First-principles data

* gas-phase dissociative electron attachment e⁻ + HfCl3(NHtBu) → HfCl2(NHtBu) + Cl⁻: ωB97M-V//ωB97X-D3(BJ) (remark: not checked against measurements) thermochemical reaction threshold ΔE(0 K) 1.76 eV